compound  space group  method  result
GaSc  Pm-3m, #221  r2SCAN meta-GGA  3d orbital population per Sc atom (occupied states) 1.9; centroid of the occupied Sc 3d PDOS (E$_{F}$ = 0) -2.06 eV; 4s orbital population per Ga atom (occupied states) 1.2; centroid of the occupied Ga 4s PDOS (E$_{F}$ = 0) -6.85 eV; 4p orbital population per Ga atom (occupied states) 2.4; centroid of the occupied Ga 4p PDOS (E$_{F}$ = 0) -2.81 eV
K2In2B2P4O16(OH)2  P-1  r2SCAN meta-GGA  2p orbital population per O atom (occupied states) 5.0; occupied O 2p band center relative to the valence band maximum -2.73 eV
C$_{22}$H$_{27}$CoO$_{6}$Ti  P1, #1  r2SCAN+rVV10  3d orbital population per Ti atom (occupied states) 2.3; occupied Ti 3d band center relative to the valence band maximum -2.64 eV; 3d orbital population per Co atom (occupied states) 7.8; occupied Co 3d band center relative to the valence band maximum -1.56 eV; 1s orbital population per H atom (occupied states) 0.7; occupied H 1s band center relative to the valence band maximum -5.76 eV
Au$_{8}$Ag$_{2}$Ge  P4/mmm, #123  r2SCAN meta-GGA  4p orbital population per Ge atom (occupied states) 3.0; centroid of the occupied Ge 4p PDOS (E$_{F}$ = 0) -4.38 eV
Al$_{2}$Pt$_{2}$CoFeHf$_{2}$  P-4m2, #115  r2SCAN meta-GGA  5d orbital population per Hf atom (occupied states) 3.1; centroid of the occupied Hf 5d PDOS (E$_{F}$ = 0) -3.33 eV; 3d orbital population per Fe atom (occupied states) 7.0; centroid of the occupied Fe 3d PDOS (E$_{F}$ = 0) -1.63 eV; 3d orbital population per Co atom (occupied states) 7.8; centroid of the occupied Co 3d PDOS (E$_{F}$ = 0) -2.51 eV
Rh$_{6}$LaGe$_{3}$As  P-6m2, #187  r2SCAN meta-GGA  5d orbital population per La atom (occupied states) 2.2; centroid of the occupied La 5d PDOS (E$_{F}$ = 0) -3.08 eV; 4f orbital population per La atom (occupied states) 0.2; centroid of the occupied La 4f PDOS (E$_{F}$ = 0) -2.02 eV; 4d orbital population per Rh atom (occupied states) 8.3; centroid of the occupied Rh 4d PDOS (E$_{F}$ = 0) -2.79 eV
RhNb$_{2}$Ti$_{5}$  Fmm2, #42  r2SCAN meta-GGA  3d orbital population per Ti atom (occupied states) 2.9; centroid of the occupied Ti 3d PDOS (E$_{F}$ = 0) -1.37 eV; 4d orbital population per Nb atom (occupied states) 4.6; centroid of the occupied Nb 4d PDOS (E$_{F}$ = 0) -1.57 eV; 4d orbital population per Rh atom (occupied states) 8.3; centroid of the occupied Rh 4d PDOS (E$_{F}$ = 0) -2.90 eV
U$_{3}$CaK$_{4}$O$_{12}$  Im-3m, #229  r2SCAN meta-GGA  3p orbital population per K atom (occupied states) 6.0; occupied K 3p band center relative to the valence band maximum -11.85 eV; 6d orbital population per U atom (occupied states) 1.8; occupied U 6d band center relative to the valence band maximum -2.97 eV; 5f orbital population per U atom (occupied states) 2.5; occupied U 5f band center relative to the valence band maximum -1.70 eV
VNiPt6  P4/mmm  r2SCAN meta-GGA  3d orbital population per V atom (occupied states) 3.7; centroid of the occupied V 3d PDOS (E$_{F}$ = 0) -2.47 eV; 3d orbital population per Ni atom (occupied states) 8.7; centroid of the occupied Ni 3d PDOS (E$_{F}$ = 0) -1.89 eV; 5d orbital population per Pt atom (occupied states) 8.9; centroid of the occupied Pt 5d PDOS (E$_{F}$ = 0) -3.79 eV
LaFeC  C2/m  r2SCAN meta-GGA  2p orbital population per C atom (occupied states) 3.3; centroid of the occupied C 2p PDOS (E$_{F}$ = 0) -3.97 eV
Sn$_{3}$Tl$_{2}$Te$_{4}$  C2/m, #12  r2SCAN+rVV10  6s orbital population per Tl atom (occupied states) 1.8; centroid of the occupied Tl 6s PDOS (E$_{F}$ = 0) -5.71 eV; 6p orbital population per Tl atom (occupied states) 1.2; 5s orbital population per Sn atom (occupied states) 1.8; centroid of the occupied Sn 5s PDOS (E$_{F}$ = 0) -6.41 eV; 5p orbital population per Sn atom (occupied states) 2.0
Rb4U5O16Cl2  P21/c  r2SCAN meta-GGA  4p orbital population per Rb atom (occupied states) 6.0; occupied Rb 4p band center relative to the valence band maximum -9.14 eV; 6d orbital population per U atom (occupied states) 1.7; occupied U 6d band center relative to the valence band maximum -3.45 eV; 5f orbital population per U atom (occupied states) 2.5; occupied U 5f band center relative to the valence band maximum -2.07 eV